First-principles data

formula  case  functional  substitution energy [eV]
pyrargyrite (Ag₃SbS₃)  Si(Sb), 1 in 4  GGA-PBE  0.33